Simulation summary

Crystal  Space group  Case  Functional  DOS near EF (about ±0.4 eV) [states/eV per atom]
Fe4AlSi3  P4/mmm  neutral Si vacancy (site 2 of 3), 32-atom cell  HSEsol  0.328